Computed values

We ran r2SCAN meta-GGA on AlFe14Mn (Cmmm) (+1% uniaxial strain along [001]) and found that its calculated band gap is 0.00 eV.
When AgPtAu6 (I4/mmm) is calculated with PET-OMat-S (machine-learned potential), the volume per atom is 17.6 Å3/atom.
When Rb2HCl (P4/mmm) is calculated with rVV10 (remark: without LO-TO splitting), the highest Γ-point phonon frequency is 402 cm⁻¹.
We ran B3LYP on SnBaF6 (Fm-3m) and found that its calculated E_g (direct) is 8.284 eV.
We ran DFT (PBEsol) on Sn2Te2Se (Cmc2_1) (-0.75% uniaxial strain along [100]) and found that its a is 4.114 angstrom, its cell length b is 23.68 angstrom, its c lattice constant is 5.956 angstrom, its density is 6.544 g/cm3, its mean NN distance is 2.912 angstrom and its shortest Se–neighbor distance in the first coordination shell is 2.792 angstrom.
We ran PBEsol+DMFT on Al2CoIr2FeZr2 (P-4m2) (on the lattice of Ti2FeIr2CoAl2) and found that its largest long-lived d-shell local moment in the paramagnetic state is 0.470 Bohr magnetons, its largest unscreened (instantaneous) d-shell local moment is 1.607 Bohr magnetons and its m*/m_band is 1.611.
We ran HSE06 hybrid DFT on ordered Sr3Si0.5Ge0.5O (P4/mmm) (remark: doubtful: the gap is so narrow that the bands may be inverted) and found that its electron effective mass m* is 0.05 m₀.
We ran rev-vdW-DF2 on VHf2Se4Te2 (C2/m) (at 1.5 GPa) and found that its magnetic moment is 0.16 μ_B/atom.
When WTa4SSe9 (R3m) is calculated with rVV10, the formation energy per atom is -0.71 eV atom⁻¹.
We ran r2SCANh on Ba2TlNbO6 (Fm-3m) and found that its calculated band gap is 3.62 eV.
When AuYOS (Cmme) is calculated with GW (G₀W₀@HSE06), the calculated E_g (direct) is 0.836 eV.
We ran r2SCAN+D3(BJ) on As5SbS4Te5 (P3m1) and found that its volume per atom is 24.9 Å3/atom.
When Al8Cu3IrRu4 (Amm2) is calculated with PET-OMat-S (machine-learned potential), the formation energy per atom is -0.58 eV atom⁻¹.
We ran HSE06 hybrid DFT on HfZrO4 (Pm) and found that its bulk modulus K is 240 GPa.
We ran HSE06 hybrid DFT on Hg2PdCs2Cl8 (C2/m) (on the lattice of Rb2PdHg2Cl8) and found that its calculated E_g (direct) is 3.551 eV.
We ran MS0 on Ni2WTaHf2Si6 (Cm) (remark: doubtful: the average over energy may be far from the value at the Fermi level itself, and can even change the other way) and found that its DOS near E_F (about ±0.4 eV) is 0.442 states/eV per atom.
When MnSO4 (Cmcm) is calculated with optB86b-vdW, the calculated band gap is 1.32 eV.
When a sheet of TiS2 is calculated with PET-OMat-S (machine-learned potential) (remark: without LO-TO splitting), the highest Γ-point phonon frequency is 371 cm⁻¹.
When La3O (P6_322) (on the lattice of Y3O) is calculated with r2SCAN+SOC, the DOS near E_F (about ±0.2 eV) is 1.048 states/eV per atom.
When Pt2Sn3Se10 (P-3m1) (+1% biaxial strain in the (0001) plane) is calculated with r2SCAN+D3(BJ), the out-of-plane strain ε_⊥ for the (0001) orientation is -1.347 %.
When ordered MnSe0.5S0.25Te0.25 (I-42m) (on the lattice of Zn4Se2STe) is calculated with DFT (PBEsol), the magnetic moment is 2.25 μ_B/atom.
In the lab, ZnCu2SiTe4 (tetragonal, I-42m) shows a band gap of 1.47 eV. When ZnCu2SiTe4 (Ama2) is calculated with DFT-LDA, the calculated band gap is 0.19 eV.
We ran HSE06 hybrid DFT on Ag3ScAs2O8 (C2/m) (+2.4% biaxial strain in the (100) plane) and found that its calculated band gap is 2.69 eV.
When TaGaO2 (R-3m) is calculated with MACE-MPA-0 (machine-learned potential), the softest optical mode frequency at q = 0 (negative if unstable) is 55.52 cm⁻¹.